| compound | symmetry | case | theory | cubic force at classical thermal amplitudes (% of harmonic) | % of heat-carrying phonon scattering from 4ph processes | wave-like tunneling share of κ_L in percent |
|---|---|---|---|---|---|---|
| TbPtSb | F-43m, cubic | at T = 600 K | r²SCAN | 22 | 15 | 4 |
| Mg2Sn2AsP3 | C2, monoclinic | at T = 300 K | r²SCAN+rVV10 | 18 | 8 | 1 |
| Mg2ZnO3 | P-3m1, trigonal | at T = 300 K | r²SCAN | 15 | 9 | 4 |
| LaZrSbO6 | P312, trigonal | at T = 600 K | r²SCAN | 20 | 9 | 13 |
| Na3InCl6 | P-31c, trigonal | at T = 300 K | r²SCAN+rVV10 | 28 | 14 | 31 |
| SiN2 | Pa-3, cubic | at T = 600 K | r²SCAN | 11 | 8 | 1 |
| Sr3Ga3Ge2TaO14 | P321 | at 600 K | r²SCAN | 23 | 26 | 55 |
| NaCa2IO6 | P21/c | at 300 K | r²SCAN | 14 | 13 | 16 |
| MgPdPt2O6 | Cmmm, orthorhombic | at T = 300 K | r²SCAN | 12 | 8 | 1 |
| CaGaB3O7 | Cmme | at 300 K | r²SCAN | 11 | 14 | 9 |
| BeZnSi2As4 | I-4, tetragonal | at T = 600 K | r²SCAN | 21 | 15 | 1 |
| Zn(AsF6)2 | P-1 | at 300 K | r²SCAN+rVV10 | 15 | 19 | 17 |
| Gd3Cu3Sb4 | I-43d, cubic | at T = 300 K | r²SCAN | 17 | 4 | 9 |
| GdYV2O8 | I-4m2, tetragonal | at T = 600 K | r²SCAN | 20 | 12 | 13 |
| Rb2TeSe2 | Cmc21, orthorhombic | at T = 300 K | r²SCAN+rVV10 | 29 | 11 | 17 |
| BaLa2WO7 | P21/c, monoclinic | at T = 600 K | r²SCAN | 22 | 8 | 43 |
| Zr2N2Se | P63/mmc, hexagonal | at T = 300 K | r²SCAN | 13 | 5 | 1 |
| YbCuW2O8 | P2/c, monoclinic | at T = 300 K | r²SCAN | 16 | 10 | 22 |
| K2PtSe2 | Immm, orthorhombic | at T = 300 K | r²SCAN+rVV10 | 21 | 11 | 3 |
| Al2CrO5 | C2/c, monoclinic | at T = 300 K | r²SCAN+U | 12 | 4 | 4 |
| Sr2MnS3 | Pnma | at 300 K | r²SCAN | 20 | 8 | 9 |
| Mg3Ni3MnO8 | R-3m, rhombohedral | at T = 300 K | r²SCAN+U | 15 | 3 | 4 |
| CrSbO5 | C2/c, monoclinic | at T = 300 K | r²SCAN+U | 16 | 13 | 3 |
| spinel MnRh2O4 | - | at T = 600 K | r²SCAN+U | 21 | 11 | 2 |
| B1 calcium oxide | - | at T = 600 K | r²SCAN | 20 | 19 | 2 |
| K2B2Se7 | C2/c, monoclinic | at T = 600 K | r²SCAN+rVV10 | 25 | 18 | 36 |
| Mg2GeI6 | P-31m, trigonal | at T = 300 K | r²SCAN+rVV10 | 23 | 9 | 8 |
| manganese chromate | Cmcm, orthorhombic | at T = 300 K | r²SCAN+U | 14 | 7 | 4 |
| La3In2Ga3O12 | Ia-3d | at 600 K | r²SCAN | 23 | 6 | 26 |
| half-Heusler HfRhSb | F-43m | at 600 K | r²SCAN | 18 | 8 | 1 |
| CuInCr4Se8 | F-43m | at 300 K | r²SCAN | 17 | 7 | 3 |
| rhombohedral dysprosium oxyfluoride | - | at T = 600 K | r²SCAN | 21 | 10 | 13 |